{"compound": "(2×2)-O/Ru(0001), 0.25 ML in hcp hollow sites", "system": "band of the C-C stretch of CH bonded to two C and Ru (mixed with the bend of CH bonded to two C and Ru; the highest in wavenumber of 4 such; 2 modes per cell) at the reacting site after the step RuCp2 → Ru(C5H5)* + C5H5*, 1.0 nm² cell", "method": "r2SCAN+rVV10", "remark": "such values missed their lab check in r2SCAN+rVV10; the product may have lower forms", "harmonic wavenumber of the band's lowest mode [cm-1]": 1362, "harmonic wavenumber of the band's highest mode [cm-1]": 1379}
{"compound": "gas-phase ion-pair formation e⁻ + Pt(CO)3(PMe3) → Pt(CO)3⁻ + PMe3⁺ + e⁻", "method": "r2SCAN-D4//ωB97X-D3(BJ)", "remark": "not checked against measurements", "thermochemical threshold energy at 0 K [eV]": 7.25}
{"compound": "interstitial O in a non-crystalline In-Ga-Zn mixed oxide (In:Ga:Zn = 2:1:2 by moles of metal)", "system": "at a site where it rests at charge 0 as a peroxide ion, with O bonded to Ga at 1.88 Å, In at 2.24 Å, and O bonded to In at 2.19 Å, In at 2.24 Å", "method": "HSE06 hybrid DFT", "remark": "a learned potential made the glass; not checked against measurements, and a related check on crystals missed; a single hole may be bound too weakly; one site in one model; includes a lasting rearrangement of the glass; a lower form of another sort isn't counted", "effective correlation energy U [eV]": -0.99}
{"compound": "α-cristobalite SiO2(101) with 4.9 single silanols per nm²", "system": "Ru atom (in C7H9O3Ru; bonded to 3 C, and to 2 O of the surface) of the adsorbed product of the step O-Ru(EtCp)* + O3 → O-Ru(EtCpO3)* (earlier: Ru(EtCp)(dmpd) binds at O-H and loses dmpd as Hdmpd; dmpd = 2,4-dimethylpentadienyl), coverage 0.61 per nm²", "method": "r2SCAN on r2SCAN+rVV10 geometries", "remark": "the product may have lower forms", "Bader charge of Ru (ground state) [e]": 0.89, "Bader charge of Ru (with the core hole, counting its charge) [e]": 0.75, "local spin moment of Ru (ground state) [μB]": 1.81, "local spin moment of Ru (with the core hole) [μB]": 1.33, "adsorbate's gain of Bader electrons with the core hole (which overstates the charge transfer)": 0.39}
{"compound": "hexagonal lanthanum oxide", "space_group": "No. 164", "system": "Cr_La center, charge 0, spin 3/2, about Cs symmetry, nucleus: La with 7 O at 2.34 to 2.74 Å, 3.38 Å from the atom with the most spin, mean of 3 alike", "method": "r2SCAN on HSE06 geometries", "remark": "hardly checked against measurements for such a metal; the isotropic part lacks core polarization", "isotropic ¹³⁹La hyperfine coupling a [MHz]": 10.6, "axial ¹³⁹La hyperfine coupling b (A∥ = a + 2b) [MHz]": 0.59}
{"compound": "α-In2Se3-type GaInSeTe2 monolayer, atomic planes Te/Ga/Se/In/Te from bottom to top", "system": "the polar form is the one with its fourfold metal below, in a form with sixfold metals and the middle anion centred (AbCaB), on its own relaxed lattice", "method": "r2SCAN meta-GGA", "remark": "not checked against measurements; the gap closes away from the polar form, so it's sensitive to the k-mesh", "energy relative to the polar form [meV per 5-atom cell]": 736.95}
{"compound": "monoclinic hafnium oxide", "space_group": "No. 14", "system": "Mn_Hf center, charge -2, 5 unpaired electrons, no free-carrier scattering, 1e20 defects/cm³, averaged over directions", "method": "r2SCAN + T-matrix and Boltzmann transport", "remark": "this method missed its lab check on dopants that give free carriers; the defect's scattering is probably a little low; leaves out scattering by the defect's spin or reorientation; the host's anharmonic force constants fit less well than usual", "lattice thermal conductivity at 300 K (with only the defect's force-constant change) [W/(m K)]": 10.6}
{"compound": "niobium", "space_group": "No. 229", "system": "F_i center, under 1 bar of F2, if no compound forms", "method": "PBEsol on rescaled r2SCAN geometries", "remark": "not checked against measurements; beyond the dilute limit, so only a formal value", "log10 of the solubility in F atoms per host atom (100 °C)": 19.3, "log10 of the solubility in F atoms per host atom (400 °C)": 9.1, "log10 of the solubility in F atoms per host atom (800 °C)": 4.4}
{"compound": "hydroxylated α-Al2O3(1-102) substrate with 4.1 × 10¹⁴ terminal and 4.1 × 10¹⁴ bridging OH groups per cm²", "system": "surface Al atom (bonded to 5 O, and to N of the adsorbate; 1.6 Å below the adsorbate-free surface's top heavy atom) beside intact adsorbed aniline, coverage 0.82 per nm²", "method": "r2SCAN ΔSCF on r2SCAN+rVV10 geometries", "core-level Al 2p3/2 binding-energy shift (relative to the substrate's own line) [eV]": 0.04, "initial-state part of the Al 2p3/2 shift (relative to the substrate's own line) [eV]": 0.02, "final-state (screening) part of the Al 2p3/2 shift (relative to the substrate's own line) [eV]": 0.02}
{"compound": "N2 on Al-terminated D0₂₃-ZrAl3(110)", "method": "rev-vdW-DF2", "remark": "this method missed its lab check", "adsorption energy (negative if bound) [eV]": -0.76, "formation energy (against NH3(g) and H2(g)) [eV]": 0.93}
{"compound": "4H-silicon carbide", "system": "Mg_Si–Si_C complex, on the quasi-cubic site of C and the quasi-cubic site of Si, net spin 1 μB at charge -1 and 0 μB at charge -2", "method": "DD-r2SCAN", "remark": "the pair isn't bound at some charges; such values missed their lab check", "relaxation energy (charge -1, from the geometry of charge -2) [eV]": 0.34, "Huang Rhys factor (charge -1, from the geometry of charge -2)": 5.1, "effective phonon energy (charge -1, along the -1/-2 configuration coordinate) [meV]": 57, "relaxation energy (charge -2, from the geometry of charge -1) [eV]": 0.34, "Huang Rhys factor (charge -2, from the geometry of charge -1)": 5.0, "effective phonon energy (charge -2, along the -1/-2 configuration coordinate) [meV]": 58}
{"compound": "hafnon (hafnium silicate)", "system": "Ta_i center", "method": "HSE06 hybrid DFT", "remark": "a lower state may be missing; spin-orbit coupling matters here, and is left out; less sure for a partly filled d or f shell; an unsure finite-size correction; the host's gap may be too narrow; this method missed its lab check", "transition level above valence band (+5/+4) [eV]": 2.30, "transition level below conduction band (+5/+4) [eV]": 4.94}
{"compound": "Si(110) with a monolayer of H (one on each outermost Si atom)", "system": "etch step (*Si)SiH3 + *Si-H → *Si-*Si + SiH4(g) (SiH4 leaving, with a neighbour's H; once the site has reacted with 2 H2), 1.25 nm² cell", "method": "HSE06-D3(BJ)//r2SCAN+rVV10", "remark": "its k-points omit Γ, so the gap may be too wide; the saddle covers only part of the step", "theoretical gap of the thin slab with its surface states (at the transition state) [eV]": 1.28}
{"compound": "a Si vacancy near the interface of SiO2 on relaxed Si0.5Ge0.5(001)", "system": "4.9 Å into the Si0.5Ge0.5 from interface 2, at a site bonded to 2 Ge + 2 Si", "method": "TASK", "remark": "one site in one model; a metastable level in HSE06; a nearby site is lower; a lower state of another sort isn't counted; the same calculation in HSE06 missed its lab check", "transition level above valence band of Si0.5Ge0.5 (0/-1) [eV]": 0.49}
{"compound": "[Ga(H2O)6]3+ + C5H8NO2- = [Ga(C5H8NO2)(H2O)4]2+ + 2 H2O (aqueous)", "system": "ligand, in any protonation state: L-prolinate", "method": "PBE0-D3(BJ)/SMD//B3LYP-D4 with no outer waters", "remark": "the same calculation in ωB97M-V/SMD missed its lab check; the method's mean absolute error on like measurements is 10.0 log units", "log10 of the binding constant at 25 °C": 22.6}
{"compound": "pristine platinum (111) substrate", "system": "Ru atom (bonded to 4 O) of intact adsorbed RuO4, coverage 0.94 per nm²", "method": "RPBE ΔSCF on r2SCAN+rVV10 geometries", "remark": "its lab check passed, but had no case like this; its calibration, in a metal, may not carry over; less sure for a transition metal in a compound", "core-level Ru 3d5/2 binding energy (from the Fermi level, calibrated to one measured line) [eV]": 282.64}
{"compound": "interstitial O near the interfaces of ZrO2 over SiO2 on Si(001)", "system": "1.5 Å into the amorphous SiO2 from interface 3, the second interface of SiO2 with ZrO2, bonded to 1 O + 1 Si at charge 0, bonded to 2 Si at charge -2", "method": "HSE06 hybrid DFT", "remark": "one site in one model", "net spin moment (charge state 0) [μB]": 0.00, "length of the O atom's shortest bond, to O (charge state 0) [Å]": 1.446, "intrinsic atomic orbital (IAO) charge of the O atom (charge state 0) [e]": -0.46}
{"compound": "a regular Al-O bond near the interface of amorphous Al2O3 on monolayer MoS2", "system": "2.1 Å into the amorphous Al2O3 from interface 1, total charge 0, reaction: among the atoms of Al-O + HF, a step that breaks Al-O, Al-O, Al-O and O-H and forms Al-O, Al-O and O-H", "method": "r2SCAN+rVV10", "remark": "one path at one site in one model; a more direct path may be much lower; may include a change elsewhere in the stack; only H's modes are counted; not checked against measurements", "zero-point correction to the forward barrier (with hydrogen) [eV]": -0.044, "zero-point correction to the forward barrier (with deuterium) [eV]": -0.031, "zero-point correction to the reverse barrier (with hydrogen) [eV]": -0.034, "zero-point correction to the reverse barrier (with deuterium) [eV]": -0.024, "zero-point correction to the reaction energy (with hydrogen) [eV]": -0.009, "zero-point correction to the reaction energy (with deuterium) [eV]": -0.007}
{"compound": "Al2Sc", "space_group": "Fd-3m", "system": "randomly placed Al vacancies, 5.9 per 100 lattice sites, or 9% of the Al sites", "method": "DFT (PBEsol)", "root-mean-square displacement of the atoms from their lattice sites [Å]": 0.10, "largest principal strain against the perfect crystal at equal volume (in any cell, uncertain by up to 2 points) [%]": 1.1}
{"compound": "the reaction Al(CH3CH(CH2)CH3)2Cl* → Al(CH3CH(CH2)CH3)2* + Cl* on Al/Cu-terminated θ-CuAl2(101)", "method": "rev-vdW-DF2", "remark": "this method missed its lab check", "activation barrier from the adsorbed reactant [eV]": 0.06, "energy of the transition state relative to the gas-phase reactant [eV]": -1.48}
{"compound": "monoclinic zirconia", "system": "Cl_O center, on the 4e site with 3 Zr + 1 O neighbours at a mean 2.21 Å", "method": "HSE06 hybrid DFT", "remark": "a lower state may be missing; the host's gap may be too narrow; this method missed its lab check", "transition level above valence band (+1/-1) [eV]": 5.11, "transition level below conduction band (+1/-1) [eV]": 0.18}
{"compound": "non-crystalline Ga-Zn oxide of metal composition Ga:Zn = 5:1", "system": "O atom (bonded to 2 Ga and 2 Zn; 2.61 Å from the defect) at an O vacancy holding one H (charge -1; as H on metal; the missing O was bonded to 2 Ga and 2 Zn; nearest metals Zn at 1.6 Å, Ga at 1.8 Å, Ga at 2.1 Å, Zn at 2.2 Å and Ga at 3.2 Å)", "method": "HSE06 on r2SCAN geometries", "remark": "such values missed their lab check; a learned potential made the glass; metals trap two of the electrons", "quadrupole coupling C_Q of ¹⁷O [MHz]": 3.77}
{"compound": "C", "space_group": "Fd-3m", "system": "Ni on C's site, charge 0, spin 1, about C3v symmetry, nucleus: C with 4 C at 1.52 to 1.55 Å, 2.47 Å from the atom with the most spin, mean of 3 alike", "method": "HSE06 hybrid DFT", "principal ¹³C hyperfine value (smallest in size) [MHz]": -5.31, "principal ¹³C hyperfine value (middle in size) [MHz]": -6.96, "principal ¹³C hyperfine value (largest in size) [MHz]": -7.36, "core-polarization part of the isotropic ¹³C hyperfine coupling [MHz]": 0.74}
{"compound": "zinc-blende SiGe", "system": "Ag_Si center, an ordered alloy, net spin 1 μB at charge 0 and 2 μB at charge -1", "method": "r2SCAN meta-GGA", "remark": "the spin is unsure", "mass-weighted displacement ΔQ between the charge states (0/-1) [amu^½ Å]": 2.25, "largest displacement of an atom between the charge states (0/-1) [Å]": 0.09}
{"compound": "amorphous In-Ga-Zn oxide (In:Ga:Zn = 10:1:1)", "system": "O atom (neighbours Zn at 1.92 Å (which has 4 O), In at 2.05 Å (5 O), In at 2.15 Å (6 O); 3.11 Å from the defect) at an O vacancy holding two H (charge 0; as two H on metals; the missing O was bonded to 2 Ga and 1 Zn; nearest metals Ga at 1.6 Å, Ga at 2.1 Å, Zn at 2.1 Å, Ga at 3.2 Å and In at 3.5 Å)", "method": "LAK ΔSCF on r2SCAN geometries", "remark": "not checked against measurements; a learned potential made the glass; includes a lasting rearrangement of the glass", "core-level O 1s binding-energy shift (relative to its element's mean in the defect-free film) [eV]": -0.28}
{"compound": "Ge(111) with a monolayer of H (one on each outermost Ge atom)", "system": "etch step (*Ge)3GeH + Br2(g) → (*Ge)3GeBr + HBr(g) (Br2 replacing H), 1.25 nm² cell", "method": "RPBE//r2SCAN+rVV10", "remark": "not checked against measurements", "reaction energy (from the separated reactants to the separated products) [eV]": -1.67}
{"compound": "non-crystalline In-Ga oxide of metal composition In:Ga = 1:2", "system": "H atom (neighbours Ga at 1.52 Å (which has 3 O); nearest O at 2.35 and 2.57 Å) at an O vacancy holding one H (charge -1; as H on metal; the missing O was bonded to 3 Ga; nearest metals Ga at 2.0 Å, Ga at 2.0 Å, Ga at 2.6 Å, In at 3.2 Å and Ga at 3.3 Å)", "method": "LAK on r2SCAN geometries", "remark": "such values missed their lab check, which had only other elements; a learned potential made the glass; metals trap two of the electrons, and in HSE06 such forms are almost never as stable as charge +1", "quadrupole coupling C_Q of ²H [MHz]": 0.090, "field-gradient asymmetry η": 0.07}
{"compound": "non-crystalline In-Ga oxide of metal composition In:Ga = 1:5", "system": "Ga atom (bonded to 5 O; 2.71 Å from the defect) at interstitial H (charge -1; as a hydroxyl; nearest metals Ga at 2.6 Å, Ga at 2.6 Å, Ga at 2.7 Å, Ga at 2.8 Å and Ga at 3.0 Å)", "method": "HSE06 on r2SCAN geometries", "remark": "such values missed their lab check; a learned potential made the glass; metals trap two of the electrons, and in HSE06 such forms are almost never as stable as charge +1; includes a lasting rearrangement of the glass", "quadrupole coupling C_Q of ⁷¹Ga [MHz]": -16.0}
{"compound": "O/InP(110) with 16.3 O atoms nm⁻² adsorbed on the originally clean surface", "system": "1.47 nm² cell", "method": "r2SCAN+rVV10", "remark": "a rebuilt layer, which a real surface needn't reach", "mean Bader charge before the modification (lifted surface In bonded to 4 O of the added atoms) [e]": 0.87, "mean Bader charge after the modification (lifted surface In bonded to 4 O of the added atoms) [e]": 2.04}
{"compound": "GaN(10-10) slab whose top Ga atoms each carry one NH2 and whose top N atoms each carry one H", "system": "reaction NH2* + H2O2 → OOH* + NH3 (surface group's replacement), 0.99 nm² cell", "method": "transition-state theory on r2SCAN+rVV10", "remark": "not checked against measurements", "log10 of the rate of crossing the barrier in s⁻¹ (from the gas at 1 Torr, per free site, 100 °C)": 1.0, "log10 of the rate of crossing the barrier in s⁻¹ (from the gas at 1 Torr, per free site, 200 °C)": 0.9, "log10 of the rate of crossing the barrier in s⁻¹ (from the gas at 1 Torr, per free site, 300 °C)": 0.8, "log10 of the rate of crossing the barrier in s⁻¹ (from the gas at 1 Torr, per free site, 400 °C)": 0.8, "log10 of the rate constant of crossing the barrier in s⁻¹ (from the adsorbed state, 100 °C)": 1.4, "log10 of the rate constant of crossing the barrier in s⁻¹ (from the adsorbed state, 200 °C)": 3.7}
{"compound": "InN:Sn (P6₃mc) with [Sn] = 8.9×10²⁰ cm⁻³ (2.78% of In sites)", "system": "periodic array of neutral dopants, at the undoped r2SCAN lattice, no spin-orbit coupling", "method": "LAK on r2SCAN geometries", "remark": "the same calculation in HSE06 missed its lab check", "optical effective mass along c (undoped host with as many electrons in rigid bands) [m_e]": 0.391, "optical effective mass perpendicular to c (undoped host with as many electrons in rigid bands) [m_e]": 0.425}
{"compound": "the reaction HCHO* → CH2* + O* on Ir(111) precovered with 2.9 PF3 per nm²", "system": "1.03 nm² cell", "method": "harmonic transition-state theory on optB88-vdW//rev-vdW-DF2", "remark": "the same calculation in rev-vdW-DF2 missed its lab check on clean surfaces' barriers; an adsorbed state may be short-lived", "log10 of the backward rate constant in s⁻¹ (300 °C, per site at unit coverages)": 3.5}